beta-yttrium pyrosilicate / TASK / theoretical band-gap energy: 7.2 eV